We ran r²SCAN on Hf4Sn2CN (P-3m1) and found that its shear modulus is 93 GPa and its Young's modulus is 232 GPa.
When titanium monotelluride (P6_3/mmc) is calculated with r²SCAN+rVV10, the shear modulus is 49 GPa and the Young's modulus is 116 GPa.
When CuPdF4 (P2_1/c) is calculated with r²SCAN, the density is 5.20 g/cm³, the energy above competing phases is 60 meV/atom and the cohesive energy is 3.46 eV/atom.
We ran r²SCANh on Be8Sn7GeAs16 (I-4) and found that its computed band gap is 1.3 eV.
When Sm8ZrPd7Sb16 (I-4m2) is calculated with r²SCAN, the energy of formation is -0.9 eV per atom.
When hafnium tungstate (C2/c) is calculated with HSE, the least vertical distance from the electrons' band to the next, near its edge, in HSE06, up to 5 eV is 0.19 eV.
When PrVO4 (P21/c) is calculated with r²SCAN+rVV10 (remark: 4f moments left out), the net moment is 0.0 μB per atom.
When Li4MgSb2 (R-3m) is calculated with r²SCAN+rVV10, the energy of formation is -0.7 eV per atom.
When the point defect O_i in Fe23O25 (P-1) is calculated with r²SCAN+U, the binding energy of one added O atom is 0.45 eV, the volume that one added O atom takes up is 23.7 Å³ and the size of the change of volume on adding one O atom is 23.69 Å³.
We ran r²SCAN on the neutral point defect V_Cu in CuPt2S4 (P2/m) (μ_Cu at the Cu-rich limit) and found that its defect formation energy is 1.0 eV.
We ran the study of a defect in HSE06 (with r²SCAN's lattice and size correction) on the point defect W_Sc in C-type scandium oxide and found that its defect's donor level by HSE06, below the conduction-band bottom is 1.79 eV, its defect's acceptor level by HSE06, above the valence-band top is 5.48 eV and its defect's deepest level by HSE06, from the nearer band edge is 2.49 eV.
We ran r²SCAN+rVV10 on the (0001) surface of Zr5CuPb3 (P63/mcm) and found that its surface energy is 1.7 J/m².
When CaCu2O4 (I4_1/a) is calculated with r²SCAN+U, the bulk modulus is 131 GPa.
When the (2 0 1) surface of Zn2Ge2SbAs3 (C2) is calculated with r²SCAN+rVV10, the surface energy is 0.8 J/m².
When NbTeSe (R3m) is calculated with r²SCAN, the bulk modulus is 30 GPa.
We ran r²SCAN on Ho2NiIn (P4/mmm) and found that its mean energy of a set of vacancies is 0.98 eV.
We ran r²SCAN+rVV10 on Na6MgTi3Si2O8(PO4)4 (P1) and found that its net moment is 0.0 μB per atom.
We ran GGA-PBEsol on the (21-30) surface of LaMgPd (P-62m) and found that its surface energy is 1.1 J/m².
When the (114) surface of Mg3HgZn12Te16 (I-4m2) is calculated with r²SCAN, the surface energy is 0.3 J/m².
When the point defect Bi_Sn in 4H-tin disulfide is calculated with the study of a defect (r²SCAN+rVV10, along one configuration coordinate), the width of the defect's emission band at half its height, at 300 K is 0.30 eV and the defect's Huang-Rhys factor is 8.9.
When the (0 1 0) surface of YTi2N3 (Immm) is calculated with r²SCAN (remark: on (010), next to N and Y), the barrier to splitting adsorbed H2 in r2SCAN is 0.43 eV, the barrier to splitting gaseous H2 in r2SCAN is 0.339 eV, the energy of H2's fragments side by side in r2SCAN is -0.04 eV and the transition-state energy for splitting H2 in r2SCAN is 0.34 eV.
We ran r²SCAN on YCu11Al (C2/m) and found that its shear modulus is 50 GPa and its Young's modulus is 134 GPa.
We ran r²SCAN on the (010) surface of Ba3SrN2F2 (Cm) and found that its semilocal electron affinity is 0.49 eV and its semilocal ionisation energy is 2.01 eV.
When the (1 1 2) surface of Fe3Co4Ge (P4/mmm) is calculated with RPBE, the adsorption energy of N by RPBE is -0.36 eV.